Calculated properties

fluorinated alpha-Al₂O₃(0001), 15.3 F/nm², ligand transfer F* + SiCl4 → Cl* + SiFCl3, which hands Cl to a top Al atom (originally bonded to 3 O and 3 F; already with 1 Cl in place of as many F), surface area of 1.37 nm² per cell by r2SCAN+rVV10 (remark: not checked against measurements; a surface atom is also pulled from its site; the product has a lower form) -> reaction energy (from the separated reactants to the separated products) 2.00 eV, desorption energy of the gaseous product 0.43 eV